First-principles data

At the DFT-LDA level, a neutral molybdenum antisite on the sulfur site (next to 1 Re and 2 Ta) in a sheet of MoReS₆Ta (27-atom supercell) shows a total magnetic moment per cell of 2 μB and a maximum atom-resolved spin moment of 1.483 μB. According to TM, a neutral H interstitial in Mo3VS6Se2 (space group P-6m2) (36-atom cell) (remark: doubtful: the moment doesn't fit the electron count, so bands are partly filled on this k-mesh) has a total magnetic moment per cell of 1.429 μB and a maximum atom-resolved spin moment of 0.451 μB. At the HSEsol level, C substituting for N (site 4 of 4) in Ta4Nb3N7 (space group P-6m2) (3.57% C) (remark: doubtful) shows a total magnetic moment per cell of 0.000 μB and a maximum atom-resolved spin moment of 0.000 μB. According to PBEsol+SOC, an arsenic-for-oxygen substitution (site 1 of 3) in orthorhombic O₅Ta₂ (space group Pmmn, No. 59) (doped with 10% arsenic) (remark: doubtful: the moment doesn't fit the electron count, so bands are partly filled on this k-mesh) has a total magnetic moment per cell of 0.710 μB, a maximum atom-resolved spin moment of 0.247 μB and a maximum magnitude of the site-projected orbital moment of 0.002 μB. At the GGA-PBEsol level, a neutral vacant gold site in a sheet of AuCoF₆ (32-atom supercell) shows a total magnetic moment per cell of 11 μB and a maximum atom-resolved spin moment of 1.957 μB. According to MVS, a zinc-for-titanium substitution in geikielite (MgO₃Ti) (1 in every 8 substituted) has a total magnetic moment per cell of 2 μB and a maximum atom-resolved spin moment of 0.292 μB. According to rev-vdW-DF2, a gold-for-zinc substitution in trigonal Cd₃S₃TeZn (space group P3m1, No. 156) (1 in every 4 substituted) (remark: doubtful) has a total magnetic moment per cell of 0.244 μB and a maximum atom-resolved spin moment of 0.037 μB. According to GGA-PBEsol, a germanium-for-gallium substitution (site 2 of 2) in triclinic Ag₂CdGa₂S₈Zn₃ (space group P1, No. 1) (1 in every 4 substituted) has a total magnetic moment per cell of 0.926 μB and a maximum atom-resolved spin moment of 0.163 μB. At the GGA-PBEsol level, a neutral Tl interstitial in Li2TlBiCl6 (space group R-3) (30-atom cell) shows a total magnetic moment per cell of 1 μB and a maximum atom-resolved spin moment of 0.339 μB. At the GGA-PBEsol level, a phosphorus-for-oxygen substitution (2-fold site) in orthorhombic IO₃Rb (space group Pmn2₁, No. 31) (1 in every 24 substituted) shows a total magnetic moment per cell of 1 μB and a maximum atom-resolved spin moment of 0.475 μB. According to r²SCAN+rVV10, a neutral vacant bromine site in hexagonal Br₃FrNi (space group P6₃/mmc, No. 194) (30-atom supercell) has a total magnetic moment per cell of 11 μB and a maximum atom-resolved spin moment of 1.552 μB. According to optB88-vdW+U, an iron-for-lead substitution (site 2 of 2) in orthorhombic O₄Pb₃ (space group Pbam, No. 55) (1 in every 12 substituted) has a total magnetic moment per cell of 4 μB and a maximum atom-resolved spin moment of 3.728 μB.